DFT results

Zr2Co3Si5 [Ibam] by r2SCAN → mean Bader basin volume (Zr) 13.4 Å³, mean Bader basin volume (Co) 13.9 Å³, mean Bader basin volume (Si) 13.4 Å³
tetragonal CuLaAsP [I4/mmm] by r2SCAN → mean Bader basin volume (La) 21.0 Å³, mean Bader basin volume (Cu) 12.2 Å³, mean Bader basin volume (As) 24.1 Å³, mean Bader basin volume (P) 22.0 Å³
monoclinic H2PoCl6 [C2/c] by r2SCAN+rVV10 → mean Bader basin volume (H) 4.4 Å³, mean Bader basin volume (Po) 19.1 Å³, mean Bader basin volume (Cl) 32.0 Å³
Pd4Cu2Au3 [C2/m] by r2SCAN → mean Bader basin volume (Pd) 15.3 Å³, mean Bader basin volume (Cu) 11.3 Å³, mean Bader basin volume (Au) 17.3 Å³
orthorhombic intermetallic La4NiPt3 [Pmm2] by r2SCAN → mean Bader basin volume (La) 22.4 Å³, mean Bader basin volume (Ni) 22.5 Å³, mean Bader basin volume (Pt) 28.7 Å³
cubic magnesium palladium phosphide Mg2Pd21P6 [Fm-3m] by r2SCAN → mean Bader basin volume (Mg) 6.5 Å³, mean Bader basin volume (Pd) 16.6 Å³, mean Bader basin volume (P) 11.7 Å³
Y6Si2C [P21/c] by r2SCAN → mean Bader basin volume (Y) 21.5 Å³, mean Bader basin volume (Si) 38.1 Å³, mean Bader basin volume (C) 20.6 Å³
monoclinic intermetallic La2NiRh [P2_1/m] by r2SCAN → mean Bader basin volume (La) 23.1 Å³, mean Bader basin volume (Ni) 20.9 Å³, mean Bader basin volume (Rh) 25.6 Å³